DFT results

PBEsol predicts that V(Ba) (q = 0) in BaScB2O6 [R-3, No. 148] (40-atom cell, from the pure elements) has a defect formation energy of 10.4 eV. optB88-vdW predicts that a neutral Zr-on-Pd antisite (site 1 of 4) in YZr2Pd9 [P4/mmm] (24-atom cell, from the pure elements) (remark: doubtful: it includes the strain energy of another functional's geometry) has a defect formation energy of 3.3 eV.